First-principles data

At the r2SCAN meta-GGA level, the Fe–Cd complex (Fe$_\text{Ga}$–Cd$_\text{Ga}$) in wurtzite GaN (P6$_{3}$mc, #186) (lowest-energy structure taken separately for each charge) (remark: not checked against measurements) shows a lowest principal value of the elastic dipole (positive if it expands the crystal) (charge 0) of 6.0 eV, a middle principal value of the elastic dipole (positive if it expands the crystal) (charge 0) of 11.4 eV and a highest principal value of the elastic dipole (positive if it expands the crystal) (charge 0) of 11.5 eV.